When a surface Ru atom (bonded to 6 Al and 4 Ru, and to C of the adsorbate; 0.1 Å above the adsorbate-free surface's top heavy atom) beside reacted SiMe3(OMe) (split into C3H9OSi (on Al and Ru) and CH3 (on Al and Ru)) on clean RuAl(110) (adsorption density 1.00 nm⁻²) is calculated with r²SCAN ΔSCF on r²SCAN+rVV10 geometries (remark: its lab check passed, but had no case like this; its calibration, in a metal, may not carry over; other products may be lower), the core-level Ru 3d5/2 binding energy (from the Fermi level, calibrated to one measured line) is 278.79 eV.
When a surface Ru atom (bonded to 9 Ru, and to Cl of the adsorbate; level with the adsorbate-free surface's top heavy atom; one of 5 alike) beside reacted Si(nPr)Cl3 (split into C3H7Cl2Si (on Ru) and Cl (on Ru)) on pristine ruthenium (0001) substrate (adsorption density 0.99 nm⁻²) is calculated with PBEsol ΔSCF on r²SCAN+rVV10 geometries (remark: its lab check passed, but had no case like this; other products may be lower), the core-level Ru 3d5/2 binding energy (from the Fermi level, calibrated to one measured line) is 279.77 eV and the core-level Ru 3d5/2 binding-energy shift (relative to the substrate's own line) is -0.22 eV.
When a Ru atom (in C5H5Ru; bonded to 5 C, and to 3 Rh of the surface) of the adsorbed product of the step RuCp2 → Ru(C5H5)* + C5H5* on pristine rhodium (111) substrate (adsorption density 1.01 nm⁻²) is calculated with r²SCAN ΔSCF on r²SCAN+rVV10 geometries (remark: its lab check passed, but had no case like this; its calibration, in a metal, may not carry over; the product may have lower forms; less sure for a transition metal in a compound), the core-level Ru 3d5/2 binding energy (from the Fermi level, calibrated to one measured line) is 279.67 eV.